{"formula": "NiMoNb₂Ti₂", "sg": "P4mm", "case": "-1.5% biaxial strain parallel to (110)", "xc": "r2SCAN meta-GGA", "unit-cell parameter a [Å]": 3.157, "c lattice constant [Å]": 9.436, "crystallographic density Dx [g cm⁻³]": 7.706, "nearest-neighbor distance averaged over all atoms [Å]": 2.656, "shortest Nb nearest-neighbour distance [Å]": 2.637, "maximum first-shell Nb–neighbour separation r_max [Å]": 3.306}